## VNb [Cmmm, #65]
WC results
density of states within about 0.2 eV of the Fermi level: 1.525 states/eV per atom
mean Fermi velocity: 4.152 10⁵ m/s

## VCr2 [Fd-3m]
SCAN+rVV10 results
density of states within about 0.2 eV of the Fermi level: 1.206 states/eV per atom

## TaCu3 [Pm-3m], on the lattice of TaCo3
DFT-r2SCAN results
density of states within about 0.2 eV of the Fermi level: 1.272 states/eV per atom
mean Fermi velocity: 2.631 10⁵ m/s

## AgCuSi [F-43m, #216]
optB88-vdW results
density of states within about 0.2 eV of the Fermi level: 0.379 states/eV per atom
mean Fermi velocity: 10.78 10⁵ m/s

## RuB2 [Pmmn]
DFT-PBEsol results
density of states within about 0.2 eV of the Fermi level: 0.216 states/eV per atom
Drude plasma energy (mean over directions): 3.589 eV
resistivity times mean free path, ρλ (mean over directions): 19.14 10⁻¹⁶ Ω m²

## PtAl4Si [R-3m, #166]
DFT (LDA) results
density of states within about 0.2 eV of the Fermi level: 0.301 states/eV per atom

## SrLa2AlC [P4/mmm, #123], at the lattice parameters of SrLa2AlO
r2SCAN+D4 results
density of states within about 0.2 eV of the Fermi level: 0.959 states/eV per atom

## Ca3PN3 [P4/mmm, #123], at the lattice parameters of Ca3BN3
DFT (LDA) results
density of states within about 0.2 eV of the Fermi level: 0.422 states/eV per atom

## Pd7Zn [I4/mmm, #139]
DFT-PBEsol results
density of states within about 0.2 eV of the Fermi level: 1.302 states/eV per atom
shear modulus (Hill average): 56.18 GPa
Young's modulus (Hill average): 153.8 GPa
elastic constant C11: 236.4 GPa
elastic constant C12: 179.1 GPa
elastic constant C13: 173.0 GPa

## W2MoCr [Fm-3m, #225]
LAK results
density of states within about 0.2 eV of the Fermi level: 0.434 states/eV per atom
mean Fermi velocity: 4.127 10⁵ m/s

## ZrNbAlC [P63mc]
SCAN+rVV10 results
density of states within about 0.2 eV of the Fermi level: 0.329 states/eV per atom

## BaIn2Ga2 [I4/mmm], +2.4% biaxial strain in the (110) plane
DFT-HSE06 results
density of states within about 0.2 eV of the Fermi level: 0.228 states/eV per atom
energy relative to the unstrained cell: 8.175 meV/atom
mean in-plane stress, positive in tension: 2.020 GPa

## ScZrSi2Bi2 [P4mm, #99]
DFT-r2SCAN results
density of states within about 0.2 eV of the Fermi level: 0.422 states/eV per atom

## GdZn2Al2 [I4/mmm]
DFT-PBEsol results
density of states within about 0.2 eV of the Fermi level: 0.297 states/eV per atom
spin polarisation near the Fermi level: -25.25 %
shear modulus (Hill average): 54.92 GPa
Young's modulus (Hill average): 135.9 GPa
elastic constant C11: 146.4 GPa
elastic constant C12: 43.54 GPa

## AgCu2Ti [I-4m2, #119]
LDA (VWN) results
density of states within about 0.2 eV of the Fermi level: 0.844 states/eV per atom
mean Fermi velocity: 2.763 10⁵ m/s

## PtPbSbO6 [P312, #149]
DFT-HSE06 results
density of states within about 0.2 eV of the Fermi level: 0.291 states/eV per atom
shear modulus (Hill average): 60.21 GPa
Young's modulus (Hill average): 155.2 GPa
elastic constant C11: 264.9 GPa
elastic constant C12: 122.8 GPa
elastic constant C13: 77.79 GPa

## TiZnAl [P-6m2, #187], at the lattice parameters of TiZnGa
LDA (VWN) results
density of states within about 0.2 eV of the Fermi level: 0.465 states/eV per atom
mean Fermi velocity: 3.484 10⁵ m/s

## VPtGe [P21/m, #11], +3% equibiaxial strain in (100)
rMS-RPBEl results
density of states within about 0.2 eV of the Fermi level: 0.565 states/eV per atom

## CsCl-type RhMn
AM05 results
density of states within about 0.2 eV of the Fermi level: 0.801 states/eV per atom
mean Fermi velocity: 4.019 10⁵ m/s
spin polarisation near the Fermi level: 75.16 %
largest spin moment on one atom: 3.337 μB
measured: RhMn (tetragonal CuAu (L1_0) type, P4/mmm): ordered moment = 2.3 μB (for Mn, 77 K, neutron diffraction)

## Ti3MgC [Pm-3m]
DFT-PBEsol results
density of states within about 0.2 eV of the Fermi level: 0.592 states/eV per atom
shear modulus (Hill average): 104.4 GPa
Young's modulus (Hill average): 251.2 GPa
elastic constant C11: 305.5 GPa
elastic constant C12: 58.92 GPa
elastic constant C44: 93.37 GPa

## VSi2 [Cmcm, #63], at the lattice parameters of TiSi2
DFT-HSE06 results
density of states within about 0.2 eV of the Fermi level: 0.304 states/eV per atom

## TaZrMn4 [F-43m, #216], at the lattice parameters of HfZrMn4
DFT-PBEsol results
density of states within about 0.2 eV of the Fermi level: 1.245 states/eV per atom
spin polarisation near the Fermi level: 26.54 %
largest spin moment on one atom: 0.884 μB

## CaAu2AgZn2 [P-3m1, #164], -2% equibiaxial strain in (0001)
DFT-HSE06 results
density of states within about 0.2 eV of the Fermi level: 0.329 states/eV per atom
energy relative to the unstrained cell: 8.547 meV/atom
mean in-plane stress, positive in tension: -3.631 GPa

## CoNi5 [P4/mmm, #123], -1.6% strain applied along the [110] axis
mBEEF results
density of states within about 0.2 eV of the Fermi level: 0.997 states/eV per atom
spin polarisation near the Fermi level: -74.32 %
largest spin moment on one atom: 1.952 μB